Compound, Theory, Remark, "Eth (thermochemical, 0 K) [eV]"
gas-phase dissociative ionization e⁻ + GeH2(PMe3) → GeH2⁺ (as loosely held pieces) + PMe3 + 2 e⁻, CCSD(T)//ωB97X-D3(BJ), not checked against measurements, 10.32
gas-phase dissociative ionization e⁻ + AlMe2(NEtMe) → AlMe(NEtMe) + CH3⁺ + 2 e⁻, PBE0-D3(BJ)//ωB97X-D3(BJ), not checked against measurements, 13.41
reaction CHFClBr(g) + e⁻ → CHFCl⁺(g) + Br⁻(g) + e⁻, PBE0-D3(BJ)//ωB97X-D3(BJ), not checked against measurements, 7.92
gas-phase ion-pair formation e⁻ + GaCpMe2 → GaCpMe⁺ + CH3⁻ + e⁻, B2GP-PLYP-D3(BJ)//ωB97X-D3(BJ), not checked against measurements, 8.49
gas-phase dissociative ionization e⁻ + Hf(NEtMe)2 → Hf(NEtMe) + NEtMe⁺ (rearranged) + 2 e⁻, r2SCAN-D4//ωB97X-D3(BJ), not checked against measurements, 8.90
gas-phase dissociative ionization e⁻ + AlMe(O2CH) → Al(O2CH)⁺ + CH3 + 2 e⁻, r2SCAN-D4//ωB97X-D3(BJ), not checked against measurements, 10.04
gas-phase electron-impact dissociative ionization Ga(SiH3)3 + e⁻ → SiH3⁺ + Ga(SiH3)2 + 2e⁻, B2GP-PLYP-D3(BJ)//ωB97X-D3(BJ), not checked against measurements, 10.83
gas-phase DEA reaction ReO2Cl3 + e⁻ → ReOCl3⁻ + O, r2SCAN-D4//ωB97X-D3(BJ), not checked against measurements, 2.57
the gas-phase dissociative ionization e⁻ + Co(CO)(NO)(OH2) → Co(CO)(NO)⁺ + H2O + 2 e⁻, CCSD(T)//ωB97X-D3(BJ), not checked against measurements; some of this molecule's thresholds have a large triples correction, 8.42
gas-phase dissociative electron attachment e⁻ + Si(SiMe3)Cl3 → Si(SiMe3)Cl2⁻ + Cl, PBE0-D3(BJ)//ωB97X-D3(BJ), not checked against measurements, 2.49
dissociative electron attachment to gas-phase MnBr(CO)2 yielding Br⁻ and Mn(CO)2, PBE0-D3(BJ)//ωB97X-D3(BJ), not checked against measurements, 0.31
gas-phase ion-pair formation e⁻ + TiF4(NHMe2) → TiF3(NHMe2)⁺ + F⁻ + e⁻, r2SCAN-D4//ωB97X-D3(BJ), not checked against measurements, 8.96
loss of neutral NH2 on electron ionization of gas-phase Si(NH2) to leave Si⁺ and 2 free electrons, PBE0-D3(BJ)//ωB97X-D3(BJ), not checked against measurements, 12.53
reaction IrCl3Br(g) + e⁻ → IrCl2Br⁺(g) + Cl⁻(g) + e⁻, CCSD(T)//ωB97X-D3(BJ), not checked against measurements; a ground state's spin is unsure, 8.06
gas-phase dissociative electron attachment e⁻ + InCpCl2 → InCl2 + Cp⁻, PBE0-D3(BJ)//ωB97X-D3(BJ), not checked against measurements, 0.40
gas-phase ion-pair formation e⁻ + Pt(CO)3(NH3) → Pt(CO)2(NH3)⁻ (as loosely held pieces) + CO⁺ + e⁻, PBE0-D3(BJ)//ωB97X-D3(BJ), not checked against measurements, 14.02